[r²SCAN] interstitial-type O defect near the boundary of non-crystalline HfO₂ on non-crystalline In₃GaZn₂O₈, defect bonded to 2 In and 2 Zn at q = +2 and to 3 In and 1 Zn at q = -2, located in amorphous In₃GaZn₂O₈ 4.3 Å from interface 2 (remark: one site in one model; the glass itself may hold the carrier; includes a wider rearrangement of the stack; the defect moves or rebonds away from this site; not converged with the cell's size; the same calculation in HSE06 missed its lab check): (+1/-2) charge transition level above the VBM of amorphous In₃GaZn₂O₈ = 0.43 eV